DFT results

1. thermal ALD of ruthenium on Ru(0001) with [RuCl2(CO)3]2 as the precursor and H2 as the co-reactant, doses: 10 Pa for 2 s then 100 Pa for 10 s, with 5 s purges: a mean-field microkinetic model on rev-vdW-DF2 (worse than guessing on published processes) (remark: this model missed its lab check; the model has no sink for the precursor's carbon, so any that stays limits growth; no growth of Ru; that may be false, as this functional puts deposition too far uphill) net Ru growth per cycle (100 °C) 0.035 atoms/nm²